rev-vdW-DF2//r2SCAN+rVV10 predicts that the etch step (*O)3SiF + PF5(g) → (*O)2SiF2 + *OPF4 (PF5 breaking the Si-O back bond) on α-cristobalite SiO₂(101) slab terminated by 4.9 single Si–OH groups per nm² of surface (1.63 nm² cell) (remark: not checked against measurements) has an energy of adsorption before reaction (negative = favourable) of -0.24 eV, a product energy relative to the separated reactants of 0.60 eV and a net energy change from non-interacting reactants to product at the preferred site among those tested of 0.54 eV.
rev-vdW-DF2//r2SCAN+rVV10 gives the reaction Si2H6(g) → SiH3* + SiH3* (dissociative adsorption; the two halves go to the two atoms of one dimer) at whichever two nearby dimer atoms give the lowest path (bare Si and bare Si) on clean Si(001)-(2×1) (2.36 nm² cell) (remark: not checked against measurements) a ΔE_ads before reaction (negative if bound) of -0.60 eV and a reaction energy from separated reactants to product of -2.36 eV.